At the AM05 level, Ga5AlP6 (space group Cm) shows a calculated band-gap energy of 1.40 eV.
Experiment gives Si0.5Ge0.5 (alloy, amorphous) an optical gap of 1.43 eV (film, hydrogenated a-Si,Ge:H, about 50 at.% Ge, magnetron sputtered, Tauc plot). According to LDA, zinc-blende SiGe (space group F-43m) (+1.6% biaxial strain in the (001) plane) has a calculated band-gap energy of 0.17 eV.
According to PBE, Ni3Fe (space group Pmmn, orthorhombic) (under biaxial strain of +3% in the (001) plane, other dimensions fixed) has a calculated band-gap energy of 0.00 eV.
At the PBE level, Li2TaNbO6 (space group C2, monoclinic) (under biaxial strain of +0.5% in the (100) plane) shows a calculated band-gap energy of 3.76 eV.